Calculated properties

tetragonal ScMgZrPd (No. 99)
functional: DFT (r2SCAN)
avg. Bader vol. (Sc): 12.2 Å3
avg. Bader vol. (Mg): 8.0 Å3
avg. Bader vol. (Zr): 30.2 Å3
avg. Bader vol. (Pd): 29.1 Å3

rhombohedral Rb₂Mg₃PaF₁₂ (No. 166)
functional: DFT (r2SCAN)
Js: 0.044 T